RPBE//rev-vdW-DF2 predicts that the Mo2N(001) slab (β phase, Mo/N termination) with MoN(PF3)3 adsorbed (remark: the same calculation in rev-vdW-DF2 missed its lab check; the program warned about an electronic state) has a formation energy w.r.t. Mo(s) + HF(g) + PH3(g) + NH3(g) + H2(g) of -3.74 eV.